Calculated properties

Q: What does r2SCAN+rVV10 give for a gain peak (mostly the O-H stretch of weakly hydrogen-bonded OH bonded to Si; the higher in wavenumber of 2 such) in the infrared difference spectrum (after less before, reacting groups only, field normal to the surface, 20 cm-1 line width) of the step O-H* + BCl3 → O-BCl2* + HCl on (101) surface of α-cristobalite SiO2 with 4.9 Q³ silanols/nm² (cell area 1.6 nm²) (remark: not checked against measurements; the product may have lower forms)?
A: The ΔIIR gained per cell (equal-height single line) is 1.5 km/mol.

Q: What does r2SCAN give for a single interstitial Ga atom in a-MoN (relaxation started from the biggest holes in the network, averaged over sites) (remark: not checked against measurements; a learned potential made the glass)?
A: The incorporation energy with respect to bulk Ga is 0.45 eV.

Task: estimate the result of a mean-field microkinetic model on rev-vdW-DF2 (worse than guessing on published processes) for Ni(CH2CHCH2)2/SiCl4/H2 thermal ALD of NiSi on Ni/Si-terminated NiSi(010), cell axes ordered b < a < c (doses: 10 Pa for 2 s then 100 Pa for 10 s then 100 Pa for 10 s, with 5 s purges) (remark: this model missed its lab check; growth from the precursor alone may be false; the precursor already loosens a ligand as it lands; the model has no sink for the precursor's carbon, so any that stays limits growth; saturation is unsure, as dense layers rebuild the surface; unlimited, CVD-like growth from an endless supply of gas, off the film's composition, with solid C favoured; the precursor alone deposits more if its residues can form a compound).
Answer: net Ni gain per ALD cycle at a substrate temperature of 200 °C 3.0 atoms/nm² and net Si gain per ALD cycle at a substrate temperature of 200 °C 0.00 atoms/nm²

Task: estimate the HISS result for Hf-site In near the a-HfO2/a-InGa3Zn2O8 interface (d = 1.4 Å from interface 2 (a-HfO2 side), 6-coordinated by O, EF = EV of a-InGa3Zn2O8, reservoirs tetragonal In and hcp Hf) (remark: one site in one model; not converged with the cell's size; a hybrid's energy for a metal is a doubtful reference; not checked against measurements).
Answer: ΔEf, charge state +1 6.16 eV

Task: estimate the r2SCAN+rVV10 result for the reaction N-SiH(NMe2)2* + NH2 → N-SiH(NH2)(NMe2)* + NMe2 (ligand's substitution by a radical; following N-H* + SiH(NMe2)3 → N-SiH(NMe2)2* + HNMe2; the grafted Si is bonded to one NH of the surface) on β-Si3N4(0001) with 6.0 NH2 and 6.0 NH per nm² (1.50 nm² cell) (remark: an electron probably moves on adsorption; the surface has already gained unpaired spins).
Answer: zero-point correction to Ea from the adsorbed state -0.04 eV and change in zero-point energy on adsorption, before reaction 0.18 eV

Task: estimate the HSE06 on r2SCAN geometries result for one additional Ni atom in an sp²-bonded amorphous BN network (q = +2, midgap Fermi level, mean over the most stable site in each supercell) (remark: not checked against measurements; the glass is a bond-switching model; the glass settled further in some cells).
Answer: E_sol vs. isolated Ni atom -1.94 eV

Q: What does TASK on r2SCAN geometries give for lead-doped silicon (Fd-3m) with a substitutional dopant concentration of 3.9×10²⁰ cm⁻³ (0.781 at.%) (neutral dopants in a periodic supercell, undoped r2SCAN lattice parameters, without SOC) (remark: the same calculation in HSE06 missed its lab check)?
A: The calculated ΔEg on doping (host-like band edges) is -0.045 eV.

Q: What does harmonic transition-state theory on rev-vdW-DF2 give for the dissociation of adsorbed RhH(PF3)4 to adsorbed RhH(PF3)3 and PF3 on the Rh(111) surface with CO preadsorbed at a coverage of 5.7 nm⁻² (surface cell area 1.57 nm²) (remark: this method missed its lab check on clean surfaces' barriers; may be too fast, as any rise to the separated fragments isn't counted)?
A: The log10(kf/s⁻¹) at 200 °C is 12.1, the log10(kf/s⁻¹) at 300 °C is 12.2 and the log10(kf/s⁻¹) at 400 °C is 12.3.

Q: What does r2SCAN with HSE06 band edges give for interstitial Pt in CaF2 (Fm-3m) (with the pure elements as reservoirs) (remark: a lower state may be missing; not checked against measurements)?
A: The defect formation energy E^f for a mid-gap Fermi level is 6.50 eV and the lowest-formation-energy charge state at midgap is 0.00 e.

Task: estimate the RPBE//rev-vdW-DF2 result for SiH2I adsorbed on a silicon-terminated C54 TiSi2(111) surface already carrying 4.4 CH3CH(CH3)O per square nanometer (surface cell area 1.36 nm²) (remark: the same calculation in rev-vdW-DF2 missed its lab check on clean surfaces; the surface itself rearranges; the layer rearranges into a higher form than its reference, and a lower one may exist; the layer has a lower arrangement that the search missed; the search may have missed a lower arrangement of the layer).
Answer: formation energy relative to SiH4(g), HI(g) and H2(g) 1.00 eV and coverage-induced change in adsorption energy from the clean surface (positive if weaker) 1.80 eV

Task: estimate the r2SCAN on HSE06 geometries result for the carbon-lanthanum pair (C_O–La_Hf) in monoclinic HfO2 (P2_1/c) (charge 0, spin 1/2, on the O site with 4 Hf at a mean 2.20 Å, about C1 symmetry, nucleus: Hf with 6 O at 2.00 to 2.35 Å and 1 C at 2.13 Å, 2.13 Å from the atom with the most spin) (remark: the isotropic part lacks core polarization).
Answer: A_iso(¹⁷⁷Hf) -18.5 MHz and axial part (A∥ − A_iso)/2 of the ¹⁷⁷Hf hyperfine tensor 1.03 MHz

Q: What does DD-PBE0 on HSE06 geometries give for the silicon-titanium pair (Si_Ga–Ti_Ga) in monoclinic Ga2O3 (charge +1, spin 1/2, on the Ga site with 4 O at a mean 1.84 Å and the Ga site with 6 O at a mean 2.00 Å, about Cs symmetry, nucleus: O with 1 Si at 1.65 Å and 1 Ti at 2.08 Å, 2.08 Å from the atom with the most spin)?
A: The isotropic hyperfine interaction with the oxygen-17 nucleus is 2.24 MHz, the anisotropic ¹⁷O hyperfine coupling constant b (A∥ = a + 2b) is -0.34 MHz, the ¹⁷O CQ is -3.67 MHz and the local spin population from Voronoi analysis is -0.001 electrons.